Calculated properties

Crystal, Space group, Case, Functional, Remark, Result, experiment
"Ti/GaS monolayer with one upper-face S monovacancy (one Ti atom, no substrate)", -, "as adsorbed, incident from above", r²SCAN+rVV10, this method missed its lab check, Δz from the sheet mid-plane (positive upward) 2.84 Å, -
germanium dangling bond backed by three germanium atoms near the interface between nitrided GeO2 and (001) germanium, -, "0.9 Å into the Ge from interface 2, total charge 0, reaction: Ge• + H2 → Ge-H + H", RPBE, "one path at one site in one model; the released atom ends up bonded, not free; not checked against measurements", "initial-state energy relative to the isolated neutral dangling bond and gas-phase H2 0.25 eV; ETS relative to neutral DB + H2(g) 2.12 eV; final-state energy, EFS, with the bare neutral dangling bond and H2 in the gas phase as the energy zero 1.25 eV; reaction energy referenced to isolated reactants, with the products fully separated 1.99 eV", -
"amorphous SiO2 with 4.1 OH per nm², carrying the product of O-H* + MoCp2H2 → O-MoH(C5H5)2* + H2", -, "reaction MoH(C5H5)2* + H2 → MoH2(C5H5)* + CpH, cell footprint 1.45 nm²", HSE06-D3(BJ)//r²SCAN+rVV10, "not checked against measurements; from a constrained structure, not a true saddle; one patch of a glass that a learned potential made; the precursor's own reaction is doubtful; the slab has a lower form", surface reaction barrier starting from the adsorbed state 1.95 eV; transition-state energy relative to the separated reactants 1.79 eV, -
α-AlF3(01-12) with an added AlF3 monomer, -, "reaction Al* + 3 F* + Hacac(g) → AlF2(acac)(g) + HF(g) at the added Al atom (originally bonded to 5 F), simulation cell with a 1.92 nm² cross-section parallel to the surface", rev-vdW-DF2//r²SCAN+rVV10, r2SCAN+rVV10 missed its lab check on which materials etch, ΔE_overall per atom removed 1.81 eV, -
one phosphorus atom incorporated on the molybdenum sublattice of Mo3Si at 2.4 Å below the silicon-terminated (110) face, -, -, RPBE on rescaled rev-vdW-DF2 geometries, the same calculation in rev-vdW-DF2 missed its lab check on pure metals, "substitution energy of P for Mo (P referenced to gas-phase PH3 minus 3/2 H2, Mo to solid Mo) 1.11 eV; segregation energy relative to the equivalent site 4.1 Å below the surface (negative if this site is favored) -0.02 eV", -
single gas-phase pair of neutral Sc and Se atoms, -, "lowest state identified, spin-unrestricted SCF", scalar-relativistic r²SCAN, -, excess of α over β electrons at an interatomic distance of 2 Å 1, -
"ZnO:Se (P63mc, [Se] = 2.6×10²¹ cm⁻³, 6.25% of O sites)", -, "ordered array of charge-neutral dopants, undoped r2SCAN cell parameters, dopant point group 3m", r2SCAN, not checked against measurements, mean Se nearest-neighbour bond length 2.281 Å; minimum nearest-neighbour distance of Se 2.267 Å; longest Se nearest-neighbor bond length 2.324 Å; Se off-center displacement 0.15 Å; mean undoped-host bond length at the substitution site 1.973 Å, -
O vacancy near the interface of SiO2 on the ±c polar faces of 4H-SiC, -, "0.4 Å into the amorphous SiO2 from interface 2, the C face, (000-1), of 4H-SiC against SiO2, total charge +1, reaction: among the atoms of Si-H-C, a step that breaks C-H and forms C-Si and O-H", r2SCAN, "one path at one site in one model; a more direct path may be much lower; more than one step, with one saddle converged; the products have a lower arrangement; not checked against measurements", energy of the transition state relative to the final state 0.29 eV, -
δ′-Al3Li, Pm-3m, -, r2SCAN, -, lattice parameter a 4.001 Å, a = 4.01 Å (δ' (L12))
bond scission of adsorbed BHCl2 that gives BCl2* and H* on nickel (111), -, -, rev-vdW-DF2, -, "B-H bond length in the transition state (breaking bond) 1.75 Å; absolute value of the transition-state imaginary frequency, frozen slab 633 cm^-1; q_Bader(ads) at the TS -0.30 e; zero-point energy correction to the forward activation energy -0.10 eV", -
Zn(C2H5)(acac) adsorbed on the Ir(111) surface, -, acac: acetylacetonate, optB88-vdW//rev-vdW-DF2, the same calculation in rev-vdW-DF2 missed its lab check, "adsorption energy, with more negative values meaning stronger binding -2.51 eV; E_f (vs. Zn(s), CH4(g), H2O(g), H2(g)) 4.27 eV", -
a-InGaZnO4 cooled at a rate of 3 × 10¹² K/s, -, "O atom (bonded to 1 Ga and 2 Zn; 3.70 Å from the defect) at interstitial H (charge -1; as a hydroxyl; nearest metals Ga at 2.4 Å, Zn at 2.5 Å, Zn at 2.9 Å, Zn at 2.9 Å and Ga at 3.1 Å)", r2SCAN, "not checked against measurements; a learned potential made the glass; metals trap two of the electrons, and in HSE06 such forms are almost never as stable as charge +1; without the cell's charged background, about 0.2 eV higher per unit of positive charge; with the core hole its sign may differ", "initial-state O 1s binding energy relative to the average for oxygen in the defect-free film -0.36 eV; initial-state contribution to the O 1s binding energy shift, referenced to the same atom with no defect present 0.12 eV", -
Si3H8 adsorbed on Ni-terminated δ-Ni2Si(100) (axes b < a < c), -, -, detailed balance with unit sticking on rev-vdW-DF2, this method missed its lab check on binding energies; an adsorbate has partly split, log10(k_des/s⁻¹) at 200 °C -18.2; log10(k_des/s⁻¹) at 300 °C -11.7; log10(k_des/s⁻¹) at 400 °C -7.2, -
gas-phase reaction LaCp3 + NH3 → LaCp2(NH2) + CpH, -, -, transition-state theory on PBE0-D3(BJ), not checked against measurements; the saddle lies below the separated products; the barrier from the reactants' complex may be much higher, log10 of the rate per molecule in s⁻¹ at a co-reactant partial pressure of 100 Pa and 200 °C -6.2; log10 of the rate per molecule in s⁻¹ at a co-reactant partial pressure of 100 Pa and 300 °C -4.6; log10 of the rate per molecule in s⁻¹ at a co-reactant partial pressure of 100 Pa and 400 °C -3.4, -
C2H6 on a Si(100)-(2×1) slab whose dimer atoms each carry one H, -, associative (non-dissociative) adsorption at 0.85 nm⁻², r²SCAN+rVV10, -, net atoms-in-molecules (Bader) charge on the adsorbate -0.01 e; vacuum level shift ΔE_vac due to adsorption -0.05 eV, -
decomposition of gaseous CH2Br2⁻ (loosely associated fragments) into neutral CH2Br and the Br⁻ anion, -, -, ωB97M-V//ωB97X-D3(BJ), not checked against measurements, D(0 K) 0.33 eV, -
amorphous SiOCN with 11% H (modelled as Si40O40N18C10H14), -, "reaction Si-N + HF → Si-F + H-N of one molecule with one Si-N bond, lowest found in a search over such bonds", PBE0-D3(BJ) on r²SCAN+rVV10 geometries, "barely checked against measurements; the glass is a bond-switching model; probably about 0.2 eV too low, to judge by coupled cluster on molecules; the molecule may have easier ways to react", energy of the transition state with respect to the separated reactants (free molecule and glass) 0.02 eV, -
"Ru(0001), with a quarter layer of O in hcp hollows (2×2)", -, "Si atom (bonded to 3 H and Cl) of intact adsorbed SiH3Cl, coverage 0.99 per nm²", r²SCAN ΔSCF on r²SCAN+rVV10 geometries, "its lab check passed, but had no case like this; at best metastable, as a reacted form is lower", Si 2p3/2 XPS peak position on a Fermi-referenced binding-energy scale calibrated with one measured line 101.40 eV, -
dissociation of adsorbed Hf(NH)Br into adsorbed Hf(NH) and Br on the Hf/N-terminated HfN(100) surface, -, -, rev-vdW-DF2, the program warned about an electronic state, "Hf-Br bond length in the transition state (breaking bond) 4.15 Å; absolute value of the transition-state imaginary frequency, frozen slab 28 cm^-1; q_Bader(ads) at the TS -0.82 e; zero-point energy correction to the forward activation energy -0.02 eV", -
pristine monoclinic HfO2(-111), -, "Si atom (in H6NSi2; bonded to 3 H and N; one of 2 alike) of reacted trisilylamine (split into SiH3 (on O) and H6NSi2 (on Hf)), surface coverage 0.76 nm⁻²", r²SCAN+rVV10, other products may be lower, Si-H bond length (min) 1.48 Å; max. Si-H bond distance 1.52 Å; internuclear distance of the silicon-nitrogen bond 1.71 Å; Δz above the uppermost heavy atom of the adsorbate-free surface 1.8 Å, -
gas-phase reaction NF2Cl → NF2 + Cl, -, -, a collision-limit estimate on r²SCAN-D4//PBE0-D3(BJ), not checked against measurements, upper-limit estimate of log10(k∞ / s⁻¹) at T = 200 °C 0.9; upper-limit estimate of log10(k∞ / s⁻¹) at T = 300 °C 3.7; upper-limit estimate of log10(k∞ / s⁻¹) at T = 400 °C 5.6, -
the reaction CHC(C)O* → CC(C)O* + H* on Mo(321), -, -, RPBE//rev-vdW-DF2, -, barrier height from the adsorbed reactant to the transition state 1.02 eV, -
reaction Si2H6* → 2 SiH3* on Si-terminated tetragonal MoSi2(112), -, -, harmonic transition-state theory on RPBE//rev-vdW-DF2, "DFT didn't follow the whole path; the reactant is unbound in this method, so this means little", "log10(k1/s⁻¹), forward step, T = 200 °C 4.2; log10(k1/s⁻¹), forward step, T = 300 °C 5.6; log10(k1/s⁻¹), forward step, T = 400 °C 6.5", -
clean Cu(111), -, "surface Cu atom (bonded to 9 Cu, and to N of the adsorbate; 0.1 Å above the adsorbate-free surface's top heavy atom; one of 3 alike) beside intact adsorbed NH, surface coverage 1.14 nm⁻²", PBEsol ΔSCF on r²SCAN+rVV10 geometries, -, Cu 2p3/2 XPS peak position on a Fermi-referenced binding-energy scale calibrated with one measured line 932.60 eV; ΔEB(Cu 2p3/2) relative to the substrate line -0.22 eV, -
a-SiC:H with 42 at.% H (modeled as Si40C44H60), -, "reaction Si-H + H2O → Si-OH + H2 of one molecule with one Si-H bond, one representative site, reacting bond 1.48 Å, attacked Si coordinated by H (1.48 Å) and 3 C (1.92, 1.93, 2.03 Å), leaving H by 1 Si", PBE0-D3(BJ) on r²SCAN+rVV10 geometries, not checked against measurements; the glass is a bond-switching model, pre-reaction complex (PRC) formation energy from the free gas molecule and the empty glass host -0.15 eV, -
LiO3Ta, R3c, "LiNbO3-type phase, uniaxially strained normal to (11-20), no Poisson relaxation", HSE06 on r²SCAN geometries, on a coarse k-mesh that may miss the band edges, bandgap at the r2SCAN peak stress 5.14 eV, -
"unsupported ultrathin film of alpha-phase Al2O3 (corundum, R-3c) consisting of 8 cation layers parallel to (01-12)", -, "top and bottom surfaces each with 1 additional O bonded as peroxide per 24 Å² in-plane cell, indices in the 4.8 × 4.8 × 13.0 Å basis", r²SCAN+rVV10, the same calculation in HSE06 missed its lab check; the k-mesh can miss a band edge, average bulk-referenced IP of the two surfaces 8.76 eV, -
P-site-doped InP (F-43m) with 3.1×10²⁰ Si atoms per cm³ (1.56% of that sublattice), -, "periodic doping, neutral charge state, lattice vectors held at pristine r2SCAN+rVV10 values, SOC off", TASK on r²SCAN geometries, not checked against measurements, "relative band velocity at EF (doped/undoped, with the dopant-array band-folding correction) 0.89; fraction of spectral weight remaining in the unfolded band at the Fermi surface (FS) 73 %; Si band character at EF 6.6 %; projected weight of the undoped band on the atom to be replaced, at the Fermi surface 1.2 %", -
gas-phase reaction MoF6 + H2 → MoHF5 + HF, -, -, CCSD(T)//PBE0-D3(BJ), not checked against measurements, reaction enthalpy at 298 K 98.5 kJ mol⁻¹, -
reaction Al(N(CH3)2)I* → AlI* + N(CH3)2* on Al-terminated θ-CuAl2(001), -, -, harmonic transition-state theory on optB88-vdW//rev-vdW-DF2, the same calculation in rev-vdW-DF2 missed its lab check on barriers, "log10(k1/s⁻¹), forward step, T = 200 °C 3.4; log10(k1/s⁻¹), forward step, T = 300 °C 5.2; log10(k1/s⁻¹), forward step, T = 400 °C 6.6; log10(k_rev/s⁻¹) at 300 °C, per site at unit coverages 10.3", -
Si-terminated IrSi(011) slab (axes b < a < c) carrying adsorbed CH2CHCCH, -, -, detailed balance with unit sticking on RPBE//rev-vdW-DF2, the same calculation in rev-vdW-DF2 missed its lab check on binding energies, log10(k_des/s⁻¹) at 200 °C 2.5; log10(k_des/s⁻¹) at 300 °C 5.5; log10(k_des/s⁻¹) at 400 °C 7.6, -
2-QL Ga2Se3 film (α-In2Se3 prototype) with AbBcA–BaCcB stacking and an octahedral–octahedral interface, -, "anion positions in capital letters, lowest atomic plane first", LDA, not checked against measurements, valence band edge Ev relative to the vacuum above the top surface -4.877 eV; energy of the conduction band bottom with the top-side vacuum level set to zero -4.084 eV, -